Q: What does HSE06 ΔSCF on r²SCAN+rVV10 geometries give for a surface Al atom (bonded to 5 O; 0.9 Å below the surface's top heavy atom) of clean surface of Al2O3 in the amorphous phase (remark: one small patch, and a learned potential made the glass; its calibration, in a metal, may not carry over)?
A: The Al 2p3/2 core ionization energy (vacuum-level reference, calibrated using one measured peak) is 79.75 eV.

Task: estimate the PBEsol ΔSCF on r²SCAN+rVV10 geometries result for a surface Al atom (bonded to 6 Ni and 4 Al, and to Cl of the adsorbate; level with the adsorbate-free surface's top heavy atom) beside reacted SiMeCl3 (split into CH3Cl2Si (on Ni) and Cl (on Al and Ni)) on clean (110)-oriented NiAl surface (coverage 1.08 per nm²) (remark: its lab check passed, but had no case like this; its calibration, in a metal, may not carry over; other products may be lower).
Answer: binding energy of the Al 2p3/2 photoemission line (zero at the Fermi level, calibrated using one measured line) 72.94 eV

Task: estimate the r²SCAN ΔSCF on r²SCAN+rVV10 geometries result for a surface Al atom (bonded to 9 Al, and to Cl of the adsorbate; 0.2 Å above the adsorbate-free surface's top heavy atom; one of 2 alike) beside intact adsorbed AlCl3 on uncovered (111) face of aluminum (coverage 0.91 per nm²) (remark: its lab check passed, but had no case like this).
Answer: binding energy of the Al 2p3/2 photoemission line (zero at the Fermi level, calibrated using one measured line) 73.04 eV, ΔBE(Al 2p3/2) vs. the substrate peak 0.39 eV, initial-state contribution to the Al 2p3/2 core-level shift relative to the substrate peak 0.45 eV and final-state term of ΔE_B(Al 2p3/2) relative to the substrate peak -0.06 eV

Task: estimate the RPBE ΔSCF on r²SCAN+rVV10 geometries result for a surface Al atom (bonded to 6 Ru and 2 Al, and to O of the adsorbate; 0.1 Å above the adsorbate-free surface's top heavy atom) beside intact adsorbed HCOOH on clean (110)-oriented RuAl surface (coverage 1.00 per nm²) (remark: its lab check passed, but had no case like this; its calibration, in a metal, may not carry over; at best metastable, as a reacted form is lower).
Answer: binding energy of the Al 2p3/2 photoemission line (zero at the Fermi level, calibrated using one measured line) 72.35 eV